Simulation summary

Crystal & Symmetry & Functional & Result \\
\hline
HfTiNbN3 & P3m1 & optB88-vdW & electronic density of states near the Fermi level (within about 0.2 eV) 0.410 states/eV per atom \\
YP (yttrium phosphide) & Fm-3m, cubic & MACE-MPA-0 (machine-learned potential) & K0 93 GPa \\